DFT results

Formula; System; Theory; Remark; ¹⁷O NMR quadrupolar coupling parameter C_Q [MHz]; ηQ
am-InGaZnO4; "O atom (bonded to 1 Ga and 3 Zn; 2.39 Å from the defect) at interstitial H (charge +1; as a hydroxyl; nearest metals Zn at 2.3 Å, Zn at 2.3 Å, Zn at 2.5 Å, In at 2.6 Å and Ga at 2.9 Å)"; DFT (r2SCAN); "such values missed their lab check; a learned potential made the glass"; -1.50; 0.24